MACE-MPA-0 (machine-learned potential) predicts that Al3 Ni2 Pd1 Y3 (P-6, #174) has a shear modulus (Hill average) of 36.81 GPa, a Young's modulus (Hill average) of 95.55 GPa, a highest zone-centre vibration of the computed cell of 262.3 cm⁻¹, an energy of mixing from YNiAl and YPdAl in the P-62m structure of -2.644 meV/atom, a Poisson's ratio (Hill average) of 0.298 and a longitudinal speed of sound in a polycrystal of 4.818 km/s. r2SCAN gives As3 B1 In2 (Imm2, #44) a volume of 23 Å³/atom. PBEsol predicts that the (110) surface of Heusler MnNi2Sb (Fm-3m) (8.4 Å film) has a mean distance to the nearest neighbour of 2.497 Å, a distance between the film's outermost nuclei of 7.189 Å and a shortest distance between two atoms of 2.451 Å. MS2 predicts that the neutral O interstitial in Ge3 Ti5 (P6_3/mcm, #193) (calculated in a cell of 32 atoms) has a density of states within about 0.4 eV of the Fermi level of 0.635 states/eV per atom. PBEsol predicts that the (110) surface of LuNbO4 (I41/amd) (10.1 Å film) has a surface energy of 0.8 J/m2. PBE+D3(BJ) predicts that a Se dopant on a N site (next to 3 Si) in ordered Ge1.5Si1.5N4 (R3, #146) (on 1 of 16 sublattice sites) has a calculated widest gap near the Fermi level of 1.453 eV and a calculated gap between filled and empty levels of 0.000 eV. PBEsol predicts that Cd2P3Cl (C2/c) has a mean distance from Cl to its 4 nearest neighbours of 3.017 Å. PBE gives the (110) surface plane of coloradoite (mercuric telluride) (film thickness 11.5 Å) an ionization potential of 4.8 eV. In experiments on HgTe (F-43m), the ionisation energy is 5.5 eV (photoelectric threshold). PBE+D3(BJ) gives S5 Se1 Sn2 Ta1 (Cm, #8) a bulk modulus of 35 GPa. PBEsol predicts that ScInGaAlS6 (Cm) has a volume of 21 Å³/atom. r2SCAN predicts that the neutral Cu interstitial in alpha-caesium bifluoride (calculated in a cell of 32 atoms) has a net spin moment of the cell of 1 μB and a largest spin moment on one atom of 0.552 μB. rev-vdW-DF2 gives a two-dimensional (2D) nanosheet of Bi1 Ge1 Sb1 Te4 (R3m, #160) (2 monolayers) (remark: doubtful) a work function of 5.4 eV. PBEsol gives the (110) surface of 3C-SiC (F-43m) (12.3 Å film, hydrogen-capped) an electron affinity of 3.4 eV. HSE06@PBE predicts that the (001) surface plane of ordered Hf0.5Zr0.5O2 (P2_1/m, #11) (film thickness 21.4 Å) (remark: doubtful: the cells may differ in a second way, such as a distortion that only some of them made, so their differences needn't come from the stated change) has an ionization potential of 6.9 eV. PBEsol predicts that the (111) surface plane of bcc indium metal (film thickness 8.8 Å) (remark: doubtful) has a density of states within about 0.2 eV of the Fermi level of 0.432 states/eV per atom. r2SCAN+D3(BJ) gives a two-dimensional (2D) nanosheet of Pb1 Te2 Zn1 (P6_3mc, #186) (2 monolayers) (remark: doubtful) an ionization potential of 5.1 eV. r2SCAN predicts that Br5 Cl4 Cs3 Mg3 (P-1, #2) has a volume of 30 Å³/atom. r2SCAN gives the (010) surface of Al2InGa2P3As2 (Cm) (4.0 Å film) (remark: doubtful: it includes the strain energy of another functional's geometry) a surface energy of 0.6 J/m2. PBE predicts that a neutral Al vacancy in In3AlP4 (Pmm2) (32-atom cell, from the pure elements) has a formation energy of 4.9 eV. PBE+D3(BJ) predicts that a two-dimensional (2D) nanosheet of Mo1 S1 Se1 (P-3m1, #164) (3 monolayers) has a calculated smallest direct gap of 1.627 eV. PBE predicts that O12 P1 Sb2 Sr5 (P-1, #2) has a density of states within about 0.4 eV of the Fermi level of 0.095 states/eV per atom. PET-OMAD-S+D3(BJ) (machine-learned potential) gives the (010) surface of ZnGeN2 (P21/c) (6.4 Å film) a surface energy of 1.7 J/m2. PBEsol predicts that a Si dopant on a Ga site (site 2 of 3) in ordered Ga0.75Al0.25P (P3m1, #156) (doped with 8.33% silicon) has a calculated widest gap near the Fermi level of 0.944 eV and a calculated gap between filled and empty levels of 0.000 eV. r2SCAN gives Al1 Ga1 N6 Sc3 Y1 (C2, #5) an electron effective mass of 0.43 m_e. PBEsol gives C1 Hf1 N1 W1 (P3m1, #156) (remark: without LO-TO splitting) a highest zone-center phonon of 727 cm-1. PBEsol gives the neutral F interstitial in B1 Mg2 O6 V1 (R3, #146) (calculated in a cell of 40 atoms) a net spin moment of the cell of 1 μB and a largest spin moment on one atom of 0.265 μB. PBE gives the (010) surface of TaNbGa6 (C2/m) (9.6 Å film) a surface energy of 1.4 J/m2. PBEsol predicts that the (010) surface plane of Ge1 N4 Si2 (P2_1/m, #11) (film thickness 7.5 Å) has an ionization potential of 5.8 eV. SevenNet-l3i5+D3(BJ) (machine-learned potential) predicts that a two-dimensional (2D) nanosheet of As2 Bi3 Ge3 Sb1 Se12 (remark: doubtful: the cell and its end members may not have kept one structure) has an energy of mixing from GeBiSbSe4 and GeBiAsSe4 as such sheets of -4.028 meV/atom. PW91 predicts that Be1 Hg1 Te3 Zn1 (Cm, #8) (remark: doubtful: it includes the strain energy of another functional's geometry) has a formation energy of -0.3 eV/atom. r2SCAN gives the (110) surface of WGeSi (I4mm) (7.0 Å film) a density of states within about 0.2 eV of the Fermi level of 0.589 states/eV per atom. r2SCAN gives the neutral C interstitial in ordered Zr0.5Ti0.5H2 (C2/m, #12) (calculated in a cell of 24 atoms) a largest shift of a host atom of 0.162 Å.